DFT results

Within DFT (PBE), Al2NP in P3m1 is found to have a lowest q = 0 optical phonon frequency ν_opt (minus sign if imaginary) of 148.7 1/cm.